Calculated properties

YBiCr2O6 (R3, No. 146), +2.4% biaxial strain parallel to (0001)
functional: BLYP
net spin moment: 0.60 μB per atom